Simulation summary

[HSE06] Na2In2TeSe3 in C2, monoclinic: ΔH_f = -0.89 eV/atom
[HSE06] SrMn2Bi2 in P-3m1, trigonal (remark: not the ground state): polycrystalline transverse sound velocity = 1.856 km/s, Debye temperature Θ_D from the average sound velocity = 194.6 K
[r2SCAN] YAlF6 in Fm-3m, +1.5% biaxial strain in the (001) plane (remark: without LO-TO splitting): maximum zone-center phonon frequency (no LO-TO splitting) = 636 cm⁻¹
[MACE-MPA-0 (machine-learned potential)] Zr3Mn3Co3Si2Ge in Imm2, orthorhombic: polycrystalline transverse sound velocity = 2.986 km/s, Debye temperature Θ_D from the average sound velocity = 415.1 K
[LDA] Ti3Ag2Ga in P4/mmm: atomic volume = 15.4 Å³/atom
[PBEsol] RbKCu2O2 in Amm2: calculated bandgap energy = 1.12 eV
[LDA] half-Heusler NbIrSn: lowest q = 0 optical phonon frequency ν_opt (minus sign if imaginary) = 193.5 cm⁻¹
[PBEsol] MoAs2 in C2/m, monoclinic, same cell size and shape as TaAs2: calculated bandgap energy = 0.00 eV; vs measured: unstrained MoAs2 (C2/m): band gap = 0 eV (a metal, no gap)
[PBEsol] ScZrTi2Sb2 in I4mm, tetragonal: atomic volume = 20.1 Å³/atom
[N12] LiCdIrH6 in F-43m, cubic: C44 = 29.66 GPa, ν_H = 0.312, polycrystalline longitudinal sound velocity = 3.852 km/s, polycrystalline transverse sound velocity = 2.013 km/s, Debye temperature Θ_D from the average sound velocity = 329.8 K
[LDA] PtAg3 in Pm-3m, cubic, at p = 4 GPa (remark: without LO-TO splitting): maximum zone-center phonon frequency (no LO-TO splitting) = 208 cm⁻¹
[r2SCAN] HgZnSn2Bi4 in I-4, tetragonal: ρ_calc = 7.600 g/cc, average nearest-neighbor distance = 2.810 Å, lattice parameter along the a axis = 6.636 Å, lattice parameter c = 13.29 Å, ⟨d_NN⟩ (Bi site, 4-fold coordination) = 2.877 Å